ReIr4 (space group I4/m), (121) surface
functional: r²SCAN
work function: 5.43 eV

Ca₂Hf₃O₈ (space group No. 12)
functional: r²SCAN
compression modulus: 126 GPa

Na₅VWSe₈ (space group No. 5)
functional: HSE06
calculated Eg^dir: 1.48 eV

(101̄) ZnNiP₂S₆ surface (space group No. 9)
functional: r²SCAN+rVV10
surface energy per unit area: 0.42 J m-2

(010) ZrIr surface (space group No. 63)
functional: r²SCAN
surface energy per unit area: 1.61 J m-2

CaAl₂ThO₆ (space group No. 11)
functional: r²SCAN
average volume per atom: 10.5 A^3/atom

Ti₅Re₂₁Si₃ (space group No. 160)
functional: r²SCAN
G-modulus: 123 GPa
Young's modulus (Y): 326 GPa

Cs₂AgScF₆ (space group No. 225)
functional: r²SCAN+rVV10
average volume per atom: 17.7 A^3/atom

Pd₂Pt₅Hg₂Bi₄Te₂ (space group No. 166)
functional: r²SCAN
ρ: 13.18 g/cm^3
decomposition energy (negative if stable): 80 meV/atom
atomization energy per atom: 3.64 eV/atom
Fermi-level density of states: 0.53 per eV per atom

Zr26Ni27Sn27 (space group F-43m)
functional: r²SCAN
heat of formation: -0.70 eV/atom

VNi₁₂CuZn₂ (space group No. 123)
functional: r²SCAN
average volume per atom: 10.9 A^3/atom

HgCd₂O₂(OH)Cl (space group No. 12)
functional: r²SCAN+rVV10
average volume per atom: 15.4 A^3/atom

Ga₄GeBiAs₂ (space group No. 25)
functional: r²SCAN
G-modulus: 25 GPa
Young's modulus (Y): 65 GPa

CaMgTeSe (space group R3m)
functional: r²SCAN+rVV10
average volume per atom: 25.9 A^3/atom

Sc5Ge4Se14 (space group C2/m), (001) surface
functional: r²SCAN+rVV10
work function: 6.33 eV

Li₂Ag₄Ca₃Mg₃F₁₈ (space group No. 127)
functional: r²SCAN+rVV10
net magnetic moment μ: 0.00 μB/atom